First-principles data

At the LDA level, trigonal TiSi3C4 in P3m1, trigonal shows a calculated E_g of 1.0 eV.
At the PBE0+D3(BJ)-ATM level, Ba3SnTi2O9 in P4/mmm (-0.5% biaxial strain in the (100) plane) shows a calculated minimum direct band gap of 4.101 eV.
At the PBE level, tetragonal NaAuCl2 in P4/mmm, tetragonal shows a crystallographic density D_x of 5.398 g/cm3, an average distance from each atom to its closest neighbor of 2.772 angstrom, a lattice parameter a of 4.017 angstrom, a length of lattice vector c of 5.545 angstrom and an avg. NN distance at the Au site (6 neighbors) of 2.818 angstrom.
At the PBE+D3(BJ) level, trigonal In4SeS3 in P3m1, trigonal shows an elastic constant C13 of 13.18 GPa, an elastic constant C33 of 37.82 GPa, an elastic constant C44 of 9.56 GPa and a Hill-averaged Poisson ratio of 0.272.
At the PET-OMat-S (machine-learned potential) level, monoclinic In2Al3As2Sb3 in Cm, monoclinic shows an isotropic shear modulus μ (Hill approximation) of 25.97 GPa, a VRH Young's modulus of 66.16 GPa, a Hill-averaged Poisson ratio of 0.274, an empirically estimated Vickers hardness of 3.922 GPa, a longitudinal wave speed c_L in a polycrystal of 4.237 km/s and an isotropic aggregate V_S of 2.365 km/s.
According to LAK, Hf5ZrN6 in P-6m2 has a mean density of states in a window of roughly ±0.4 eV centred on E_F of 0.228 states/eV per atom.
At the r2SCAN level, TiCoNiSi6 in P3m1 (+4.5% shear strain between [0001] and [11-20]) shows a calculated E_g of 0.0 eV.
According to r2SCAN, Sn3Ge3Si4 in Imm2 (remark: doubtful: it includes the strain energy of another functional's geometry) has a ΔE_f of 0.1 eV per atom.